Computed values

AsIn4P3 (R3m), Pb incorporated on the In sublattice (site 3 of 4), substituted fraction x = 1/16
functional: DFT-PBE
remark: doubtful: it includes the strain energy of another functional's geometry
substitutional energy: 1.3 eV

Cu3In2O6Sc (C2/m)
functional: DFT-PBEsol
remark: doubtful
hole effective mass (harmonic mean over directions): 2.744 m_0

Al4CuW (Cmme), Li incorporated on the Cu sublattice, substituted fraction x = 1/6
functional: DFT-PBE
density of states within about 0.4 eV of the Fermi energy: 0.431 states/eV per atom

FLi (I4/mmm), biaxially strained by +0.5% in the (001) plane
functional: DFT-PBE
a: 2.885 Å
c lattice constant: 4.053 Å

Co2SnV (Fm-3m), (1 1 0) slab, slab thickness = 4.3 Å
functional: DFT-PBE
remark: doubtful
surface energy per unit area: 1.3 J m⁻²

beta-ZrSi (Cmcm), (010) surface, 9.9 Å film
functional: DFT-PBE
remark: doubtful: it includes the strain energy of another functional's geometry
surface energy per unit area: 2.1 J m⁻²

half-Heusler LuNiSb (F-43m), Au substituting for Ni, 1 in 8
functional: DFT-PBEsol
remark: doubtful
M_tot per cell: 0.235 Bohr magnetons
largest single-site spin moment (m_max): 0.017 Bohr magnetons

Al5Ga3In2Sb10 (Pm)
functional: PBE+D3(BJ)
remark: doubtful: the gap is so narrow that the bands may be inverted
hole effective mass (harmonic mean over directions): 0.104 m_0

In4Ga3P6As (Cm)
functional: PET-MAD-S 1.6 (machine-learned potential)
E_f: -0.4 eV/atom

SnSi4GeC4 (Cm)
functional: DFT-PBE
average volume per atom: 13 A^3/atom

InGaSe2, neutral Se vacancy (next to 3 In) in a sheet, under +2% of biaxial strain in its plane, 36-atom cell
functional: DFT-PBEsol
thickness d from the bottommost to the topmost atom: 5.232 Å
average outward breathing displacement of the defect's nearest neighbours: -0.292 Å
largest host-atom relaxation distance: 0.348 Å

bcc Nb, (1 1 1) slab, slab thickness = 10.5 Å
functional: DFT-PBE
surface energy per unit area: 2.4 J m⁻²
measured: Nb (Im-3m): mean surface energy = 2.1 J/m² (high temperature, printed temperature unit doubtful)